DFT results

GGA-PBEsol gives NbVN2 in Pmm2, #25 (ε_[010] = +1.5%, uniaxial) a volume per atom of 9.6 Å^3/atom.

r²SCAN predicts that PrNiSi in P4/nmm, #129 (remark: 4f moments left out) has a net magnetization of 0.00 μ_B/atom.

rev-vdW-DF2 gives Bi2Te3 in C2, #5 (remark: doubtful: the gap is so narrow that the bands may be inverted) an electron effective mass m* of 0.08 m_e. Experiment gives Bi2Te3 (tetradymite, R-3m) an electron mass of 0.58 m_e (density-of-states).

HSE06 predicts that vacancy-ordered double perovskite Rb2SeBr6 in Fm-3m, #225 (under an applied pressure of 8 GPa) has a theoretical bandgap of 1.88 eV.